DFT results

r2SCAN on HSE06 geometries predicts that the Al_C–C_i center in cubic carbon (Fd-3m) (charge 0, spin 1/2, about C1 symmetry, nucleus: C with 4 C at 1.48 to 1.60 Å, 2.16 Å from the atom with the most spin) (remark: in a test radical the isotropic part was over 25% off the all-electron value) has a carbon-13 contact hyperfine coupling of 60.4 MHz and a dipolar part of the ¹³C hyperfine interaction, (A∥ − A_iso)/2 of 5.83 MHz.